DFT results

At the r2SCAN + SOC level, mobile electrons in Ba6 F1 Ge2 N1 (space group No. 14) (remark: The undoped crystal's own electrons and holes change the coefficient by 10 μV/K or more up to 10¹⁸ per cm³ at 600 K and up to 10¹⁹ at 900 K, and the second set's often at heavier doping and lower temperature too. Those values hang on the gap, and on giving electrons and holes the same relaxation time. r2SCAN usually makes a gap too narrow. HSE06 gives these bands a gap of 0.78 eV) shows a max. power factor/τ (Seebeck magnitude ≥ 100 μV/K, T = 300 K) of 3.7 ×10¹⁰ W/(m K² s) and a max. power factor/τ (Seebeck magnitude ≥ 100 μV/K, T = 600 K) of 16 ×10¹⁰ W/(m K² s).
At the HSE06 + SOC level, mobile electrons in Hg1 Mg1 Se2 (space group No. 31) shows a maximum power factor divided by relaxation time at room temperature of 1.5 ×10¹⁰ W/(m K² s), a maximum power factor divided by relaxation time at 600 K of 4.0 ×10¹⁰ W/(m K² s) and a maximum power factor divided by relaxation time at 900 K of 7.2 ×10¹⁰ W/(m K² s).
At the HSE06 + SOC level, holes in CdV2O6 (cadmium metavanadate) (space group No. 12) shows a maximum power factor divided by relaxation time at room temperature of 27 ×10¹⁰ W/(m K² s), a maximum power factor divided by relaxation time at 600 K of 32 ×10¹⁰ W/(m K² s) and a maximum power factor divided by relaxation time at 900 K of 34 ×10¹⁰ W/(m K² s).
According to HSE06 + SOC, mobile electrons in Al1 Au1 Te2 (space group No. 72) has a maximum power factor divided by relaxation time at room temperature of 2.0 ×10¹⁰ W/(m K² s), a maximum power factor divided by relaxation time at 600 K of 5.5 ×10¹⁰ W/(m K² s) and a maximum power factor divided by relaxation time at 900 K of 14 ×10¹⁰ W/(m K² s).
At the r2SCAN + SOC level, electrons in PdS2 (space group C2/m) (remark: The undoped crystal's own electrons and holes change the coefficient by 10 μV/K or more up to 10¹⁹ per cm³ at 300 K, up to 10²⁰ at 600 K and up to 10²⁰ at 900 K, and the second set's often at heavier doping and lower temperature too. Those values hang on the gap, and on giving electrons and holes the same relaxation time. r2SCAN usually makes a gap too narrow. HSE06 gives these bands a gap of 0.84 eV) shows a maximum power factor divided by relaxation time at room temperature of 18 ×10¹⁰ W/(m K² s), a maximum power factor divided by relaxation time at 600 K of 53 ×10¹⁰ W/(m K² s) and a maximum power factor divided by relaxation time at 900 K of 88 ×10¹⁰ W/(m K² s).
According to r2SCAN + SOC, mobile electrons in Ba3 N2 O12 Si6 (space group No. 147) has a maximum power factor divided by relaxation time at room temperature of 2.9 ×10¹⁰ W/(m K² s), a maximum power factor divided by relaxation time at 600 K of 7.8 ×10¹⁰ W/(m K² s) and a maximum power factor divided by relaxation time at 900 K of 13 ×10¹⁰ W/(m K² s).
At the r2SCAN + SOC level, mobile electrons in Er1 Li1 S2 (space group No. 166) shows a maximum power factor divided by relaxation time at room temperature of 12 ×10¹⁰ W/(m K² s), a maximum power factor divided by relaxation time at 600 K of 32 ×10¹⁰ W/(m K² s) and a maximum power factor divided by relaxation time at 900 K of 57 ×10¹⁰ W/(m K² s).
At the r2SCAN + SOC level, mobile electrons in CuGaTe2 (copper gallium telluride) (space group No. 156) (remark: The undoped crystal's own electrons and holes change the coefficient by 10 μV/K or more up to 10²⁰ per cm³ at 300 K, up to 10²¹ at 600 K and up to 10²¹ at 900 K, and the second set's often at heavier doping and lower temperature too. Those values hang on the overlap, and on giving electrons and holes the same relaxation time. r2SCAN can close a real gap) shows a maximum power factor divided by relaxation time at room temperature of 21 ×10¹⁰ W/(m K² s), a maximum power factor divided by relaxation time at 600 K of 56 ×10¹⁰ W/(m K² s) and a maximum power factor divided by relaxation time at 900 K of 82 ×10¹⁰ W/(m K² s).
According to r2SCAN + SOC, mobile electrons in Ca4 Fe3 H22 Mg4 (space group No. 215) has a maximum power factor divided by relaxation time at room temperature of 8.0 ×10¹⁰ W/(m K² s), a maximum power factor divided by relaxation time at 600 K of 27 ×10¹⁰ W/(m K² s) and a maximum power factor divided by relaxation time at 900 K of 49 ×10¹⁰ W/(m K² s).
At the r2SCAN + SOC level, holes in Ca3 La1 N1 P2 (space group No. 71) (remark: The undoped crystal's own electrons and holes change the coefficient by 10 μV/K or more up to 10¹⁸ per cm³ at 900 K, and the second set's often at heavier doping and lower temperature too. Those values hang on the gap, and on giving electrons and holes the same relaxation time. r2SCAN usually makes a gap too narrow. HSE06 gives these bands a gap of 1.41 eV) shows a maximum power factor divided by relaxation time at room temperature of 15 ×10¹⁰ W/(m K² s), a maximum power factor divided by relaxation time at 600 K of 39 ×10¹⁰ W/(m K² s) and a maximum power factor divided by relaxation time at 900 K of 58 ×10¹⁰ W/(m K² s).
According to HSE06 + SOC, mobile electrons in Sn2O3 (tin sesquioxide) (space group No. 12) has a maximum power factor divided by relaxation time at room temperature of 10 ×10¹⁰ W/(m K² s), a maximum power factor divided by relaxation time at 600 K of 27 ×10¹⁰ W/(m K² s) and a maximum power factor divided by relaxation time at 900 K of 47 ×10¹⁰ W/(m K² s).
At the HSE06 + SOC level, mobile electrons in O8 Sr2 Ti3 (space group No. 12) shows a maximum power factor divided by relaxation time at room temperature of 18 ×10¹⁰ W/(m K² s), a maximum power factor divided by relaxation time at 600 K of 32 ×10¹⁰ W/(m K² s) and a maximum power factor divided by relaxation time at 900 K of 39 ×10¹⁰ W/(m K² s).